{"formula": "grattarolaite (Fe3PO7)", "sg": "R3m", "case": "-2.4% biaxial strain in the (0001) plane", "xc": "GGA-PBE", "remark": "not the ground state; doubtful", "calculated band-gap energy [eV]": 0.30}
{"formula": "β-cristobalite silicon dioxide", "sg": "Fd-3m", "xc": "MS2", "me* [m_e]": 0.58, "experiment": "SiO2 (amorphous): electron mass = 0.5 m_e (film, tunnelling effective mass, thermally grown thin oxide, Fowler-Nordheim tunnelling)"}
{"formula": "CdPbO2", "case": "nanosheet", "xc": "MS2", "me* [m_e]": 0.67}
{"formula": "trigonal Co3Pd5Ni2", "sg": "P3m1", "case": "uniaxial [11-20] strain of -1.5%", "xc": "GGA-PBE", "volume per atom [Å^3/atom]": 13.3}